DFT results

| Crystal | Space group | Theory | Density of states within about 0.4 eV of the Fermi level [states/eV per atom] |
|---|---|---|---|
| Ta5As2P3 | P-6m2 | DFT-LDA | 0.165 |